Computed values

monoclinic ZrO2 (P21/c), Sc on Zr's site next to Ta on Zr's site, charge -1, spin 1/2, about C1 symmetry, nucleus: Zr with 7 O at 2.05 to 2.28 Å, 3.45 Å from the atom with the most spin / r2SCAN on HSE06 geometries / net spin on the atom (in its Voronoi cell): 0.017 electrons
β-Si₃N₄ (0001) with surface densities of 6.0 nm⁻² for NH₂ and 6.0 nm⁻² for NH, B atom (in BClH3N2; bonded to N and Cl, and to N of the surface) of the adsorbed product of the step N-BCl2* + N2H4 → N-BCl(NHNH2)* + HCl (earlier: BCl3 binds at N-H and loses Cl as HCl), coverage 0.67 × 10¹⁴ cm⁻² / r2SCAN ΔSCF on r2SCAN+rVV10 geometries (remark: not checked against measurements; the product may have lower forms) / core-level B 1s binding-energy shift (relative to B bonded to 3 Cl in gaseous BCl3): -4.82 eV / initial-state part of the B 1s shift (relative to B bonded to 3 Cl in gaseous BCl3): -3.80 eV / final-state (screening) part of the B 1s shift (relative to B bonded to 3 Cl in gaseous BCl3): -1.02 eV
near-interfacial O vacancy in the am-Al₂O₃/ZnO(112̄0) heterostructure, 5.5 Å into the ZnO from interface 1, site bonded to 4 Zn / r²SCAN (remark: one site in one model; shallow levels aren't counted) / stable charge with the Fermi level at the VBM of ZnO: 2 e / stable charge with the Fermi level at the CBM of ZnO: 0.00 e
cubic La₂O₃, Hf_La defect, Wyckoff 8a site, 6-fold coordinated by O, mean neighbour distance 2.45 Å / DD-RSH-CAM / distance from the Hf atom to its nearest neighbour, O (charge +1): 2.15 Å / displacement of the Hf atom from the lattice site (charge +1): 0.00 Å / distance from the Hf atom to its nearest neighbour, O (charge 0): 2.11 Å / displacement of the Hf atom from the lattice site (charge 0): 0.01 Å
a single Cu adatom on Al(111) with Mn in a quarter of its top layer / PBEsol (remark: the added element's arrangement is assumed) / distance to the nearest Al atom (at the easiest hop's saddle): 2.31 Å / height above the clean surface's outermost atom (at the easiest hop's saddle): 1.57 Å / Bader charge (at the easiest hop's saddle): -0.94 e / magnitude of its Hirshfeld spin moment (at the easiest hop's saddle): 0.01 μB
wurtzite AlN (P63mc), Sc on Al's site next to interstitial N, charge +1, Cs symmetry / RPBE at r2SCAN's lattice / bond length N-N (at the defect): 1.268 Å
hydroxylated, reconstructed SrO-terminated (001) surface of tetragonal SrTiO₃, with OH bridging two Sr and lattice OH, after adsorbing 5.0 HF per nm², removal of one surface atom as H2O(g), 1.21 nm² supercell / HSE06//r2SCAN+rVV10 (remark: not checked against measurements; a rebuilt layer, which a real surface needn't reach; an upper bound) / removal energy (at the easiest site found, with any ligands taken from the surface): 0.58 eV
cubic Rh (Fm3̄m), C-F pair, with C interstitial and F substituting off-center for Rh,, 108 atoms in the defect-free supercell / r²SCAN (remark: not checked against measurements; may include binding to the vacancy beside F) / binding energy (of the most stable configuration found, positive if they attract): 0.438 eV
tetragonal IrO₂ (P4₂/mnm), bound I–vacancy pair, with the vacancy on the O site,, I coordination: 4 Ir + 6 O / r²SCAN / vibrational energy ħω of I in the fixed host (lowest of three modes): 21 meV / vibrational energy ħω of I in the fixed host (middle of three modes): 31 meV / vibrational energy ħω of I in the fixed host (highest of three modes): 40 meV
bilayer of GaSe-type Ga2SSe (Se-Ga-Ga-S from the bottom) on GaSe in AbbA AbbA stacking, bottom-up stacking notation, uppercase anions, strained into a commensurate 1×1 cell / HSE06-D3(BJ) on r2SCAN+rVV10 geometries (remark: not checked against measurements) / electrostatic potential step (vacuum above minus below): -215.4 mV
the reaction NH3* → NH2* + H* on Ru(0001) precovered with 3.1 Me-amd per nm², 1.59 nm² cell, Me-amd: N,N'-dimethylacetamidinate / rev-vdW-DF2 (remark: this method missed its lab check on clean surfaces' barriers; the clean surface's cell may differ in width) / energy of the transition state less that on the clean surface, both relative to the gas: 0.62 eV
(1̄11) facet of monoclinic HfO₂ hydroxylated to 2.3 terminal and 2.3 bridging OH sites per nm², band of the C-H stretch of CH2 bonded to C and Ga (the lower in wavenumber of 2 such; one mode per cell) at the reacting site after the step O-H* + GaEt3 → O-GaEt2* + C2H6, 1.3 nm² surface cell / rev-vdW-DF2 (remark: not checked against measurements; the product may have lower forms) / infrared intensity (per cell, field normal to the surface): 11 km/mol
4H-SiC (P63mc), As on Si's site next to Cl on C's site, 4H polytype, charge -1, spin 1/2, on the hexagonal site of C and the hexagonal site of Si, about C1 symmetry, nucleus: C with 4 Si at 1.84 to 1.89 Å, 1.84 Å from the atom with the most spin / HSE06 / isotropic ¹³C hyperfine coupling a: 28.0 MHz / axial ¹³C hyperfine coupling b (A∥ = a + 2b): 2.42 MHz / net spin on the atom (in its Voronoi cell): 0.033 electrons / net s spin on the atom (in its PAW sphere): 0.004 electrons / net p spin on the atom (in its PAW sphere): 0.008 electrons
rock-salt-structured SrO with Sr-site Ba substitution (4 in 16 f.u.), 1 SQS cell, stress = 0 / LDA (remark: not checked against measurements) / energy relative to 0.75 rock-salt SrO + 0.25 rock-salt BaO: 42.7 meV per formula unit
ZrSi2 (Cmcm), Zn on Si's site, the lowest of the inequivalent sites / RPBE on r2SCAN geometries (remark: not checked against measurements) / solution energy (against bulk Zn and bulk Si): 0.17 eV
surface reaction MoBr₄* + Si* ⟶ MoBr₃* + SiBr* over Si-terminated Mo₃Si(110) with 17.7 nm⁻² of preadsorbed Si, supercell area of 1.35 nm² / r2SCAN+rVV10//rev-vdW-DF2 (remark: this method puts whole depositions too far uphill; the surface itself rearranges; an adsorbed state may be short-lived; the search may have missed a lower arrangement of the layer) / reaction energy (each species adsorbed separately): -1.66 eV